Formula; Theory; Remark; Shortest O-Mo distance (adsorbate O, surface Mo) [Å]; Shortest Si-Mo distance (adsorbate Si, surface Mo) [Å]; Shortest H-Mo distance (adsorbate H, surface Mo) [Å]; Oxygen–hydrogen bond length in the adsorbate [Å]; Oxygen–silicon bond length in the adsorbate [Å]; Longest Si-H bond length in the adsorbate [Å]
SiH3OH adsorbed on Mo(321); rev-vdW-DF2; some starts fell apart, so it may be short-lived; 2.24; 2.52; 1.82; 0.98; 1.79; 1.76